DFT results

Crystal & Symmetry & System & Theory & on-site force constant of Fe along the softest direction [eV/Å²] & Intermediate principal value of the onsite force-constant tensor Φ_ii of the iron atom [eV/Å²] & Maximum principal value of the onsite force-constant tensor Φ_ii of the iron atom [eV/Å²] \\
\hline
monoclinic HfO2 & P21/c & Fe on Hf's site, charge -2, 4 unpaired electrons & r²SCAN & 6.3 & 9.4 & 9.7 \\